Simulation summary

[MACE-MPA-0 (machine-learned potential)] monoclinic Cd3In2GaBi3S3 in Cm: lowest optical phonon at the zone centre (negative if imaginary) = 37.42 cm⁻¹